crystal, system, theory, remark, net growth per cycle (GPC) of Ru at 100 °C [atoms/nm²], net growth per cycle (GPC) of Ru at 200 °C [atoms/nm²], net growth per cycle (GPC) of Ru at 300 °C [atoms/nm²]
three-step thermal Ru ALD (Ru(acac)3 → O2 → H2) on Ru(10-11), "doses: 10 Pa for 2 s then 100 Pa for 10 s then 100 Pa for 10 s, with 5 s purges, acac: acetylacetonate", a mean-field microkinetic model on RPBE//rev-vdW-DF2 (worse than guessing on published processes), "this model missed its lab check; the precursor already loosens a ligand as it lands; the model has no sink for the precursor's carbon, so any that stays limits growth; saturation is unsure, as dense layers rebuild the surface; no growth of Ru; that may be false, as this functional puts deposition too far uphill", 0.072, 0.13, -0.087